Within r2SCAN, interstitial H at the Σ3 (111)[1-10] symmetric tilt grain boundary in CsCl-type RuAl (one solute atom per 0.62 nm²) (remark: not checked against measurements) is found to have a lowest segregation energy relative to an interstitial site in bulk RuAl (negative = favored) of -0.05 eV.